Simulation summary

r2SCAN on r2SCAN+rVV10 geometries gives a surface Zr atom (bonded to 6 O, and to O of the adsorbate; 1.3 Å below the adsorbate-free surface's top heavy atom) beside intact adsorbed EtCOOH on clean m-ZrO2(-111) (coverage 0.75 per nm²) (remark: at best metastable, as a reacted form is lower; a bond of the surface opens) a Bader charge of Zr (ground state) of 2.65 e and a Bader charge of Zr (with the core hole, counting its charge) of 2.71 e.